| Formula | Symmetry | Case | Functional | Surface energy γ [J/m2] |
|---|---|---|---|---|
| GaAlP2 | R-3m | (11-20) surface, 7.7 Å film | PET-OMAD-S (machine-learned potential) | 0.98 |